Calculated properties

Au 2-atom cluster supported on TiN(111) with a complete F layer occupying the next layer of N sites, no reaction with the surface / RPBE (remark: the same calculation in r2SCAN+rVV10 missed its lab check; an idealized termination) / flat-lying to heaped or upright conversion energy -0.01 eV
gas-phase reaction SiF(CH₃)₂(N(CH₃)₂) + HF → SiF₂(CH₃)(N(CH₃)₂) + CH₄ / transition-state theory with Eckart tunneling on CCSD(T)//ωB97X-D3(BJ) (remark: the same calculation in ωB97M-V missed its lab check on rates) / log₁₀ of the rate coefficient in cm³ molecule⁻¹ s⁻¹ at 100 °C in the high-pressure limit -32.4 / log₁₀ of the rate coefficient in cm³ molecule⁻¹ s⁻¹ at 200 °C in the high-pressure limit -28.5 / log₁₀ of the rate coefficient in cm³ molecule⁻¹ s⁻¹ at 300 °C in the high-pressure limit -25.8 / log₁₀ of the rate coefficient in cm³ molecule⁻¹ s⁻¹ at 400 °C in the high-pressure limit -24.0
alpha-cristobalite SiO₂ (101) surface carrying 4.9 × 10¹⁴ single silanols/cm², band of the antisymmetric Si-C stretch of CH3 bonded to Si (mixed with the motion of the slab's own bonds; rock of CH3 bonded to Si; 2 modes per cell) at the reacting site before the step O-SiMe3* + ZrCl4 → O-ZrCl3* + SiMe3Cl (earlier: SiMe3(NMe2) binds at O-H and loses NMe2 as HNMe2), 1.6 nm² surface cell / rev-vdW-DF2 (remark: not checked against measurements; less sure, as it couples to atoms that were held) / IR intensity per cell with the field normal to the surface 0.1 km/mol
regular O atom near the interface of Al2O3 on cation-terminated In0.5Ga0.5As(001), 1.5 Å into the amorphous Al2O3 from interface 2, the lower cation-terminated (001) face of In0.5Ga0.5As against Al2O3, total charge +1, reaction: H in a bond of the channel → H on the interface's O / HSE06 (remark: one path at one site in one model; the bonds that change differ from those named; not checked against measurements) / forward activation energy 0.96 eV